DFT results

At the DFT (PBEsol) level, SnSiO4 in Pmn21 (+1.5% biaxial strain in the (100) plane, other dimensions held) (remark: without LO-TO splitting) shows a maximum zone-center phonon frequency (no LO-TO splitting) of 820 cm-1. At the DFT-LDA level, ordered WSe1.25Te0.75 in P3m1, trigonal (remark: doubtful: it includes the strain energy of another functional's geometry) shows an E_f of -0.39 eV atom⁻¹. According to DFT (r2SCAN), GeBi2SeTe3 in Imm2, orthorhombic has a crystal density of 6.744 g/cm3, an average nearest-neighbor distance of 2.814 Å, a unit-cell edge length a of 6.066 Å, a b-axis lattice constant of 6.174 Å, a lattice parameter c of 12.52 Å and an average first-shell bond length around the Bi site of 3.058 Å. At the revPBE level, Ca2Ni6P5 in I4/mmm, tetragonal shows a N(E) within ~0.4 eV of E_F of 0.554 states/eV per atom. At the PBE+D3(BJ) level, SnGeS3Se in P3m1, trigonal shows an E_f of -0.37 eV atom⁻¹. According to DFT (PBE), NbWCrSi6 in I4mm, tetragonal has a N(E) within ~0.2 eV of E_F of 0.247 states/eV per atom. At the DFT (PBE) level, GaSbTe3 in Cc, monoclinic shows a crystal density of 5.295 g/cm3, an average nearest-neighbor distance of 2.706 Å, a unit-cell edge length a of 11.97 Å, a b-axis lattice constant of 8.001 Å, a lattice parameter c of 7.841 Å and a conventional unit cell angle β of 106.4 °. At the DFT (PBEsol) level, PdNi2 in P6_3/mmc, hexagonal shows an E_f of 0.18 eV atom⁻¹.